We ran MACE-MPA-0+D3(BJ) (machine-learned potential) on MgCd3O4 (P-43m, cubic) (uniaxial [110] strain of -0.75%) and found that its lowest zone-center optical phonon frequency (negative if imaginary) is 71.83 cm^-1.

We ran DFT (PBEsol) on FrCsAt2 (P4/mmm, tetragonal) (remark: without LO-TO splitting) and found that its maximum zone-center phonon frequency (no LO-TO splitting) is 54 cm^-1.